DFT results

MS1 predicts that NbSi2C3 in I-4m2 has a volume per atom of 11.7 Å³ per atom.
r2SCAN predicts that Zr2Ag3 in P4/nmm (biaxial ε_∥ = -1%, (100) plane) has a min. optical phonon freq. at Γ (imag. as negative) of 53.28 cm-1.
PBEsol+D3(BJ) gives AgBC4P2N2 in Cmm2 (remark: doubtful: it includes the strain energy of another functional's geometry) a mixing energy relative to AgBC4N4 and AgBC4P4 in the P-43m structure of -35.80 meV/atom.
PBEsol predicts that TiAuZn in P63/mmc has a direction-averaged ρλ of 13.90 10⁻¹⁶ Ω m², a (ρλ)_ab of 20.08 10⁻¹⁶ Ω m², a product of resistivity and electron mean free path along the c direction of 8.612 10⁻¹⁶ Ω m², a Poisson's ratio (Voigt–Reuss–Hill average) of 0.350, a longitudinal sound speed in the polycrystalline material of 4.365 km s⁻¹ and a shear sound speed (polycrystalline) of 2.095 km s⁻¹.
r2SCAN predicts that CdZnTe2 in Pmm2 (biaxial ε_∥ = +2%, (001) plane) has a total energy per atom referenced to zero strain of 3.915 meV/atom and an avg. in-plane stress (+ = tension) of 0.966 GPa.
HSE06 predicts that BaMgAg2Al2 in P-3m1 has a DOS near E_F (about ±0.2 eV) of 0.392 states/eV per atom.
PET-OMAD-S (machine-learned potential) predicts that NaPS2 in R3m has a volume per atom of 18.4 Å³ per atom.
LDA gives Sc3Zn2In in P4/mmm (remark: doubtful: it includes the strain energy of another functional's geometry) an E_f of -0.43 eV atom⁻¹.
PBEsol gives Al2Ge4O11 in P-1 (remark: doubtful: it includes the strain energy of another functional's geometry) an E_f of -1.96 eV atom⁻¹.
HSE06 predicts that Sn3Ge3S2Se2Te2 in Cm (remark: doubtful: it relaxed to a cell whose proportions differ from the given one's by over 8%) has a volume per atom of 27.5 Å³ per atom.
r2SCAN predicts that ZrNi2Si2 in I4/mmm (+0.75% uniaxial strain along [001]) has a ρ_ph(300 K) in the ab plane of 16.11 micro-ohm cm, a ρ_c (phonon-limited, 300 K) of 8.677 micro-ohm cm, an e-ph coupling constant of 0.294 and a 300 K electron mean free path of 8.567 nm.
HSE06 gives carbon diselenide (CSe2) in C2221 a calculated E_g of 1.59 eV.